First-principles data

crystal	space group	case	theory	remark	result	experiment
SnPtS4 (tin platinum sulfide)	C2/m, monoclinic	-	rSCAN	-	CBM effective mass 0.40 m_e	-
YSc2InN4 (yttrium scandium indium nitride)	P2/m, monoclinic	neutral vacant In site (Va_In), periodic cell with 32 atoms	GGA-PBEsol	doubtful: the moment doesn't fit the electron count, so bands are partly filled on this k-mesh	net spin magnetic moment per cell 1.149 μB; highest spin moment of any atom 0.095 μB	-
ZnO (zinc oxide)	-	(10-10) surface, t_film = 5.6 Å	HSE06@PBE	-	conduction band minimum below the vacuum level 4.4 eV	electron affinity 4.6 eV (single crystal, (10-10) face, sputtered and annealed, extrapolated to time zero after annealing, ARUPS)
Bi2Sb2S3Se3	Cm	neutral Se-on-Bi antisite (next to 3 S and 3 Se), 30-atom cell, from the pure elements	PBE+D3(BJ)	-	defect formation energy 1.9 eV	-